When tetragonal NbBO4 (space group I41/amd) is calculated with HSE06, the calculated E_g is 4.3 eV. We ran PBEsol on orthorhombic Ta4Ni9Cu3 (space group Pmm2) and found that its ρ_calc is 12.35 g/cm³, its ΔE vs. competing phases is 20 meV per atom and its DOS at the Fermi level is 0.47 per eV per atom. We ran r2SCAN on the orthorhombic Ca2AlF7 (010) surface (space group Pnma) and found that its specific surface energy is 0.4 J/m^2. We ran r2SCAN+rVV10 on triclinic Ag7NiSb8S8 (space group P1) and found that its ΔE_f is -0.1 eV/atom. When monoclinic CuSbTe (space group C2/m) is calculated with r2SCAN+rVV10, the magnetic moment per atom is 0.0 Bohr magnetons per atom. We ran r2SCAN on monoclinic Y2Co2Ge2C (space group C2/m) and found that its ΔE_f is -0.6 eV/atom. When rhombohedral CdGaSbTe (space group R3m) is calculated with HSE06 with spin-orbit coupling where it matters, at 300 K, the hole density-of-states effective mass (HSE06) is 0.24 m_e. We ran r2SCAN on Zn2Si2As3P (space group C2) and found that its ρ_calc is 4.42 g/cm³ and its ΔE vs. competing phases is 3 meV per atom. When Pd17Se15 (space group Pm-3m) is calculated with r2SCAN, the modulus of rigidity is 34 GPa and the elastic modulus is 93 GPa. When orthorhombic Mg2AsN3 (space group Cmc21) is calculated with a fit to the RPA's screening (on r2SCAN's bands), the screening parameter is 1.35 Å⁻¹. When HfZr3N2 (space group P-3m1) (no spin) is calculated with r2SCAN, the ΔE_f is -1.3 eV/atom. When a neutral C-site vacancy in rhombohedral ZrTaC2 (space group R-3m) (C-rich regime) is calculated with r2SCAN, the formation enthalpy is 1.0 eV.